DFT results

[r2SCAN ΔSCF] amorphous InGaZnO4, In atom (with a share of the trapped electrons; neighbours O at 2.13, 2.15, 2.21, 2.40 and 2.43 Å; nearest metal In at 2.84 Å; 3.62 Å from the defect) at interstitial H (charge -1; as a hydroxyl; nearest metals Zn at 2.4 Å, Zn at 2.5 Å, In at 2.6 Å, Zn at 3.0 Å and Ga at 3.4 Å) (remark: not checked against measurements; a learned potential made the glass; metals trap two of the electrons, and in HSE06 such forms are almost never as stable as charge +1; without the cell's charged background, about 0.2 eV higher per unit of positive charge): core-electron binding energy shift ΔCEBE of In 3d from the In mean in the defect-free film = -0.33 eV
[a collision-limit estimate on ωB97M(2)//PBE0-D3(BJ)] the gas-phase reaction Si(NH2)(NMe2)3 → Si(NMe2)3 + NH2 (remark: not checked against measurements): log10 of an upper bound on the high-pressure rate constant in s⁻¹ at 200 °C = -32.6, log10 of an upper bound on the high-pressure rate constant in s⁻¹ at 300 °C = -23.7, log10 of an upper bound on the high-pressure rate constant in s⁻¹ at 400 °C = -17.4
[DFT (PBEsol)] wurtzite AlN with Ca on 16.7% of the cation sites and Si on 16.7% of the cation sites, (0001) film at +1% biaxial strain, one quasi-random Al32Ca8Si8N48 cell, single domain (remark: the same calculation in r2SCAN+rVV10 missed its lab check): effective piezoelectric coefficient d33,f of a clamped film along the film normal = 5.38 pm/V
[scalar-relativistic MP2] Cd + Re system (two neutral atoms in free space), lowest electronic state found, head-on collision, by centre-of-mass energy (remark: not checked against measurements; lacks spin-orbit coupling, which matters here; less sure, as one determinant describes the pair poorly): minimum approach distance at an energy of 1 eV = 2.446 Å
[RPBE//rev-vdW-DF2] conversion of the SiCl2OC(CH3)(CHC(CH3)(O)) adsorbate to acetylacetonate and SiCl2 adspecies at the Ru/Si-terminated (110) surface of the CsCl-type phase of RuSi, acac: acetylacetonate (remark: not checked against measurements): reaction energy with each species adsorbed separately = 0.41 eV
[DFT (r2SCAN)] SrCd2Ga2 in I4/mmm: length of lattice vector a = 4.532 Å, unit cell dimension c = 11.387 Å
[RPBE on r2SCAN+rVV10 geometries] a shorted capacitor of wurtzite GaN (0001) between Ti-ended TiN(111) electrodes, 8 cation planes thick, rock-salt TiN strained to fit the film, abrupt single-domain model (remark: the same calculation in HSE06 missed its lab check; the electrode is strained by up to 6.6%; carriers spilled into the film in r2SCAN+rVV10, so barriers and fields reflect a pinned band edge, not the interface; in GaN, electron barriers came out too high and hole barriers too low): n-type SBH (polarization away from the interface) = -0.09 eV, EC − EF at the interface that the polarisation points towards = 0.58 eV, hole injection barrier at the electrode from which the polarization points away = 2.10 eV, φBp at the interface where P points from the film into the electrode = 1.43 eV
[r2SCAN+rVV10//rev-vdW-DF2] the reaction Al(CH3)* → Al* + CH3* on Al/Sc-terminated Al3Sc(111) precovered with 9.5 C per nm², 1.16 nm² cell (remark: this method puts whole depositions too far uphill; the surface itself rearranges; the layer rearranges into a higher form than its reference, and a lower one may exist; the layer rearranges into a lower form than its reference; an adsorbed state may be short-lived; the layer has a lower arrangement that the search missed; may include a further rebuilding of the surface; the products may have a lower form, or attract): reaction energy with each species adsorbed separately = 1.10 eV
[RPBE] Ir(111)-supported Ta3 cluster, lowest form found, unreacted with the surface (remark: the same calculation in r2SCAN+rVV10 missed its lab check): cluster binding energy per atom vs. separated adatoms on the surface (positive = bound) = -0.36 eV, energy required to detach a single atom from the cluster onto the bare surface as an isolated adatom = -0.57 eV, formation energy per atom with respect to bulk metal = 0.39 eV, binding energy per atom relative to free atoms (positive = bound) = 7.08 eV
[HISS] N on O's site in amorphous In-Zn oxide (In:Zn = 2:1), at an O site originally bonded to Zn at 1.87 Å, In at 2.04 Å, Zn at 2.05 Å, Fermi level at the conduction band minimum, against ½N2 and ½O2 (remark: a learned potential made the glass; not checked against measurements, and a related check on crystals missed; one site in one model): energy required to form the defect in charge state +1 = 5.30 eV, energy required to form the defect in charge state -1 = 4.25 eV
[DD-r2SCAN] zinc-blende GaAs in F-43m, Ru on Ga's site, net spin 1 μB at charge 0 and 2 μB at charge -1 (remark: the spin is unsure; such values missed their lab check): Franck–Condon shift dFC in charge state 0, from the geometry of charge state -1 = 0.16 eV, Huang–Rhys factor for lattice relaxation after the charge-state change -1 → 0, evaluated in charge state 0 = 11, effective harmonic phonon energy of the q = 0 potential energy curve in the 0/-1 configuration coordinate diagram = 13 meV, Franck–Condon shift dFC in charge state -1, from the geometry of charge state 0 = 0.15 eV, Huang–Rhys factor for lattice relaxation after the charge-state change 0 → -1, evaluated in charge state -1 = 11, effective harmonic phonon energy of the q = -1 potential energy curve in the 0/-1 configuration coordinate diagram = 13 meV
[transition-state theory on r2SCAN-D4//PBE0-D3(BJ)] gas-phase reaction Ir(allyl)(chd) + NH3 → Ir(NH2)(chd) + propene, chd: 1,3-cyclohexadiene (remark: not checked against measurements; the barrier from the reactants' complex may be much higher): log10 of the rate per molecule in s⁻¹ at a co-reactant partial pressure of 100 Pa and 200 °C = -2.9, log10 of the rate per molecule in s⁻¹ at a co-reactant partial pressure of 100 Pa and 300 °C = -2.0, log10 of the rate per molecule in s⁻¹ at a co-reactant partial pressure of 100 Pa and 400 °C = -1.3
[scalar-relativistic CCSD(T)] Cr + Y system (two neutral atoms in free space), lowest electronic state found, relative to the separate atoms (remark: not checked against measurements): interatomic potential energy U(r) at r = 0.8 Å = 305.8 eV, interatomic potential energy U(r) at r = 0.9 Å = 181.0 eV, interatomic potential energy U(r) at r = 1 Å = 111.2 eV, interatomic potential energy U(r) at r = 1.1 Å = 68.40 eV, interatomic potential energy U(r) at r = 1.2 Å = 42.29 eV, interatomic potential energy U(r) at r = 1.3 Å = 26.02 eV
[transition-state theory on r2SCAN+rVV10] amorphous SiO2 surface bearing 4.1 OH groups per nm², reaction O-H* + MoOF4 → O-MoOF3* + HF at a full inhibitor layer of bis(dimethylamino)dimethylsilane (bound by SiMe2(NMe2)2 + H* → SiC4H12N* + C2H7N; 2.1 per nm²), less one molecule per cell,, 1.45 nm² cell, gas at 10 Pa (remark: not checked against measurements; one patch of a glass that a learned potential made; the reference layer relaxed to a lower form; the slab has a lower form; with estimated vibrations): log10 of the backward rate constant (s⁻¹) at 400 °C = 11.0, Arrhenius activation energy for product desorption into the gas phase at 400 °C = 0.53 eV, log10 of the pre-exponential of the product desorption step in s⁻¹ at 400 °C = 15.1, log10(k_des/s⁻¹) of the gaseous product at 400 °C = 11.2, log10 γ (γ = reaction probability per collision) at 400 °C = -4.3
[hybrid DFT (HSE06)] wurtzite cadmium(II) selenide, Ru substitutional on Cd (Ru_Cd) (remark: a charge may not be stable): emission bandwidth at 300 K for electron capture by a center of charge +2 = 0.33 eV
[rev-vdW-DF2] (2×1)-reconstructed Si(100) surface with each dimer capped by one OH and one H and all OH on the same side of the row, band of the Si-H stretch of SiH bonded to three Si (4 modes per cell), 1.2 nm² cell: d_avg of the bonds involved in the stretching mode = 1.507 Å
[DFT (r2SCAN)] vanadium boride (V3B4) in Immm, r2SCAN structure, axes a < b < c: specific Sharvin conductance, (111) plane = 0.805 ×10¹⁵ S/m²
[ωB97M-V//ωB97X-D3(BJ)] gas-phase dissociation CF3CH2CHF2⁻ (rearranged) → CHF2CHCF3 + H⁻, parent molecule: 1,1,1,3,3-pentafluoropropane (remark: not checked against measurements; the ion is at best metastable): dissociation energy D_0 = 3.26 eV
[DFT (r2SCAN)] Mo in Im-3m, Li on Mo's site at the top of the slip by 1/2[11-1] on (112): net atomic charge of Li from Bader analysis, site nearest the fault plane = 0.82 e, dNN(Li), site closest to fault plane = 2.663 Å, Bader charge on Li in the bulk-like region far from the fault = 0.83 e, distance between Li and its closest neighboring atom, far from the fault = 2.74 Å, relaxation volume at a bulk-like site far from the fault plane = -2.7 Å³
[DFT (r2SCAN)] monoclinic hafnium(IV) oxide, Be substitutional on Hf (Be_Hf), net spin 0 μB at charge 0 and 1 μB at charge -1, in a metastable form at charge -1 (remark: it has rearranged away from the named sites; the same atoms are lower as another defect; one charge is never the lowest (negative U); one vibration describes it poorly; such values missed their lab check): effective harmonic phonon energy of the q = 0 potential energy curve in the 0/-1 configuration coordinate diagram = 78 meV, Huang–Rhys factor for lattice relaxation after the charge-state change 0 → -1, evaluated in charge state -1 = 120, effective harmonic phonon energy of the q = -1 potential energy curve in the 0/-1 configuration coordinate diagram = 31 meV
[DFT (PBEsol)] polar orthorhombic (Pca21) ZrO2 with Lu on 6.25% of the cation sites and compensating vacancies on 1.56% of the O sites, (001) film at -2% biaxial strain, one quasi-random Zr30Lu2O63 cell, single domain, axis 1 the long one and 3 along the polarization as counted from fluorite (remark: not checked against measurements): C44 = 78 GPa, C55 = 84 GPa, C66 = 123 GPa
[DFT (r2SCAN)] amorphous InGaZnO_x (In/Ga/Zn molar ratio 3/1/1), O atom (bonded to 3 In and 1 Zn; 2.77 Å from the defect) at an O vacancy holding one H (charge -1; as H on metal; the missing O was bonded to 3 In; nearest metals In at 1.8 Å, In at 2.0 Å, In at 2.5 Å, Zn at 2.6 Å and In at 3.6 Å) (remark: not checked against measurements; a learned potential made the glass; metals trap two of the electrons, and in HSE06 such forms are almost never as stable as charge +1; without the cell's charged background, about 0.2 eV higher per unit of positive charge; with the core hole its sign may differ): O 1s XPS binding energy shift (initial-state approximation) referenced to the mean of all O sites in the defect-free film = 0.03 eV, change in the atom's initial-state O 1s binding energy on introducing the defect = 0.10 eV
[HSE06 on r2SCAN+rVV10 geometries] 3-layer MoSe2 nanosheet with AbA BaB AbA interlayer registry, sites lettered from the bottom, anions in capitals (remark: not checked against measurements): share of the CBM partial charge density in layer 2 from the bottom = 50 %, share of the CBM partial charge density in layer 3 from the bottom = 25 %
[TASK] vacant O site near the boundary between non-crystalline Al2O3 and non-crystalline In3GaZn2O8, 4.2 Å into the amorphous Al2O3 from interface 2, at a site bonded to 3 Al (remark: one site in one model; shallow levels aren't counted; a lower structure may be missing): charge state stable throughout the band gap of amorphous In3GaZn2O8 = 2 e
[DFT-LDA] polar orthorhombic (Pca21) HfO2 with Al on 6.25% of the cation sites and compensating vacancies on 1.56% of the O sites, (001) film at -2% biaxial strain, one quasi-random Hf30Al2O63 cell, uniform polarization reversal with oxygen crossing the cation planes, through Pbcm (remark: the same calculation in r2SCAN+rVV10 missed its lab check; real films switch at far lower fields): intrinsic coercive field from the maximum slope of the switching path, forward = 18.6 MV/cm, Ec (intrinsic, max. path slope, backward) = 15.5 MV/cm
[RPBE on r2SCAN geometries] Rh on Ru's site in amorphous Ru50Ti50, mean over sites (remark: not checked against measurements; a learned potential made the glass; sites were chosen for an easy hop of the host's atom): solute–vacancy binding energy for an adjacent Ru vacancy (positive = attraction) = 0.06 eV, vacancy exchange barrier with a neighboring Ru vacancy = 0.50 eV
[ωB97M-V//ωB97X-D3(BJ)] electron-induced loss of a singly charged hydrogen cation from gas-phase BiH2 leaving neutral BiH and 2 free electrons (remark: not checked against measurements): thermochemical onset at 0 K = 15.62 eV
[LAK on r2SCAN geometries] amorphous In-Ga-Zn oxide (In:Ga:Zn = 5:1:3), In atom (bonded to 6 O at 2.08 to 2.39 Å), defect-free, quenched sample 2 (remark: such values missed their lab check, which had only other elements; a learned potential made the glass): ¹¹⁵In quadrupolar coupling constant C_Q = -102 MHz
[PBEsol ΔSCF on r2SCAN+rVV10 geometries] pristine rhodium (111) substrate, surface Rh atom (bonded to 9 Rh, and to F of the adsorbate; level with the adsorbate-free surface's top heavy atom; one of 7 alike) beside the adsorbed product of the step MoF6 → MoF5* + F*, coverage 1.01 per nm² (remark: its lab check passed, but had no case like this; the product may have lower forms): Rh 3d5/2 binding energy (referenced to the Fermi level, calibrated to one measured line) = 306.87 eV, Rh 3d5/2 chemical shift referenced to the substrate's own Rh 3d5/2 line = -0.35 eV
[DD-PBE0] H at an interstitial site in amorphous Ga-Zn oxide (Ga:Zn = 5:1 at. ratio), 174-atom sample no. 4, Fermi level at the conduction band minimum, against ½H2 (remark: a learned potential made the glass; the activation energy is too high, to judge by measurements): sum of the lowest formation energy and the long-range migration barrier, charge +1 = 1.76 eV
[r2SCAN molecular dynamics] SiC (carborundum) in P63mc, knocked-on silicon atom, 4H polytype, on one of the polytype's inequivalent sites, bonded to 4 C, 192-atom cell at 0 K, kicked about 3° off [10-10], 17° from pointing at a bonded neighbour, on a line that passes 0.5 Å from the C atom 1.8 Å ahead, one trajectory after a recoil of 24.8 eV: time of maximum E_pot = 39.3 fs, PKA displacement at the potential energy maximum = 1.59 Å, minimum C–C distance reached in the cell = 1.15 Å, minimum C–Si pair separation r_min attained in the simulation box = 1.33 Å, minimum Si–Si distance reached in the cell = 2.18 Å
[DFT (r2SCAN)] wurtzite aluminium nitride, B–Ge defect pair (B_Al–Ge_Al), in its lowest form at each charge (remark: not checked against measurements): ΔV_rel (q = +1, EF = EV) = -9.3 Å³, relaxation volume for q = +1, EF at the CBM = -2.5 Å³, strain derivative of the defect formation energy, dE_f/dε, for biaxial tension in the (001) plane, q = +1, EF at the VBM = 294 meV/%, minimum ∂E_form/∂ε over orientations, uniaxial tension along [100] with lateral relaxation, charge state +1, Fermi level at Ev = 100 meV/%, strain coefficient of the formation energy (tension positive) for uniaxial loading along [100] with free lateral relaxation, most positive over orientations, charge +1, Fermi level at EV = 114 meV/%